Compound & Space group & Functional & Result \\
\hline
HgMnS2 & P3m1, #156 & SevenNet-0 (machine-learned potential) & G_VRH 13.03 GPa; polycrystalline Young's modulus (Hill) 35.98 GPa; elastic constant C11 67.80 GPa; elastic constant C12 43.90 GPa; elastic constant C13 37.08 GPa; elastic constant C33 78.72 GPa \\
Pd5AgSe & P4/mmm & GGA-PBEsol & G_VRH 48.73 GPa; polycrystalline Young's modulus (Hill) 133.0 GPa; elastic constant C11 208.6 GPa; elastic constant C12 148.0 GPa; elastic constant C13 136.7 GPa; elastic constant C33 214.7 GPa \\
Cd2HgZnSe4 & P3m1 & PET-MAD-S 1.6+D3(BJ) (machine-learned potential) & G_VRH 16.71 GPa; polycrystalline Young's modulus (Hill) 45.31 GPa; elastic constant C11 73.31 GPa; elastic constant C12 42.02 GPa; elastic constant C13 37.29 GPa; elastic constant C33 92.73 GPa \\
Al3PBi2 & P3m1, #156 & GGA-PBEsol & G_VRH 25.67 GPa; polycrystalline Young's modulus (Hill) 66.16 GPa; elastic constant C11 89.56 GPa; elastic constant C12 36.03 GPa; elastic constant C13 27.68 GPa; elastic constant C33 108.2 GPa \\
ZrAuCu & P-6m2 & MACE-MPA-0 (machine-learned potential) & G_VRH 45.31 GPa; polycrystalline Young's modulus (Hill) 122.3 GPa; elastic constant C11 229.9 GPa; elastic constant C12 116.8 GPa; elastic constant C13 90.90 GPa; elastic constant C33 177.4 GPa \\
Ti2Pt2GePb & R3m, #160 & PET-OMAD-S (machine-learned potential) & G_VRH 54.73 GPa; polycrystalline Young's modulus (Hill) 145.8 GPa; elastic constant C11 221.6 GPa; elastic constant C12 108.5 GPa; elastic constant C13 101.9 GPa; elastic constant C33 230.1 GPa \\
La4CoIr3Ge4 & I-42m & PET-OMat-S (machine-learned potential) & G_VRH 35.50 GPa; polycrystalline Young's modulus (Hill) 88.03 GPa; largest normal-mode wavenumber at the simulation cell's Brillouin-zone center 223.3 1/cm; enthalpy of mixing ΔH_mix from the P4/nmm end members LaCoGe and LaIrGe 6.468 meV per atom; VRH Poisson's ratio 0.240; polycrystalline P-wave velocity 3.340 km s⁻¹ \\
ordered Cs0.2K0.8H & C2/m, #12 & GGA-PBEsol & G_VRH 9.80 GPa; polycrystalline Young's modulus (Hill) 23.55 GPa; VRH Poisson's ratio 0.202; polycrystalline P-wave velocity 3.571 km s⁻¹; S-wave velocity of the polycrystalline material 2.183 km s⁻¹ \\